According to RPBE on r2SCAN+rVV10 geometries, a shorted capacitor of wurtzite Al0.67Sc0.33N (0001) on Ti-ended TiN(111) and under Al(111) (8 cation planes thick, ordered alloy with zigzag chains of the rarer cation, rock-salt TiN and fcc Al strained to fit the film, abrupt single-domain model, at the bottom electrode) (remark: the same calculation in r2SCAN+rVV10 missed its lab check; the bottom electrode is strained by up to 5.6%; an electrode reconstructed; includes any change in the interface's bonding) has a Φ_n(P away from electrode) − Φ_n(P toward electrode) of -1.11 eV.

At the r2SCAN+rVV10 level, (001)-oriented polar orthorhombic Hf₀.₅Zr₀.₅O₂ (space group Pca2_1) between short-circuited (111)-oriented palladium electrodes (ferroelectric: ordered alloy, 8 cation layers, single domain, electrodes: FCC Pd strained to the ferroelectric, interfaces: abrupt, polarization reference: cubic fluorite) (remark: this method missed its lab check; the electrode is strained by up to 5.4%; includes any change in the interface's bonding) shows a Φ_n(P away from electrode) − Φ_n(P toward electrode) of -0.33 eV, a Δφ_Bn on switching P from pointing toward the electrode to pointing away from it, scaled to the thick-film limit of -0.29 eV and a λ_eff of -0.024 Å.

At the LDA on r2SCAN+rVV10 geometries level, the Pt(001)/P4mm-BaTiO₃(001)/Pt(001) junction in short circuit (17 cation layers, BaO-terminated, -1% biaxial strain, fcc Pt strained to match the film, abrupt interfaces, single domain) (remark: the same calculation in r2SCAN+rVV10 missed its lab check; includes any change in the interface's bonding) shows a Φ_n(P away from electrode) − Φ_n(P toward electrode) of -0.38 eV.

At the r2SCAN+rVV10 level, a wurtzite-phase Al₀.₆₇Sc₀.₃₃N(0001) layer between two platinum (111) contacts held at the same potential (8 cation planes thick, ordered alloy with zigzag chains of the rarer cation, fcc Pt strained to fit the film, abrupt single-domain model, with 1/3 N removed for each outermost cation at its top interface, at the bottom electrode) (remark: this method missed its lab check; includes any change in the interface's bonding) shows a Φ_n(P away from electrode) − Φ_n(P toward electrode) of -0.58 eV, a Δφ_Bn on switching P from pointing toward the electrode to pointing away from it, scaled to the thick-film limit of -0.60 eV and a λ_eff of -0.025 Å.